Simulation summary

Task: estimate the PBE result for the (110) surface of zinc-blende AlP (space group F-43m) (5.8 Å film).
Answer: ionization energy 5.6 eV

Q: What does HSE06 give for the (110) surface of HgTe (space group F-43m) (9.4 Å film)?
A: The ionization energy is 5.4 eV.
In experiments on HgTe (F-43m), the ionisation energy is 5.5 eV (photoelectric threshold).

Q: What does LDA give for the (11-20) face of GaAlNP (space group R3m) (t_film = 8.6 Å)?
A: The ionization energy is 4.8 eV.

Task: estimate the r²SCAN result for a two-dimensional (2D) nanosheet of Zr8N8Cl6IBr (remark: doubtful).
Answer: ionization energy 6.8 eV